Calculated properties

| Compound | System | Functional | Remark | Solution energy (taking up rock-salt CaO and giving off monoclinic HfO2) [eV per Ca] | Size of the change in the vacuum-level discontinuity caused by doping [eV] |
|---|---|---|---|---|---|
| free-standing (-111) slab of monoclinic (P21/c) HfO2 with 6 cation layers | bare, doped with 1 Ca for Hf and 1 O vacancy per 44 Å² cell, dopants in the middle layers | LDA on r²SCAN+rVV10 geometries | not checked against measurements | 1.643 | 0.13 |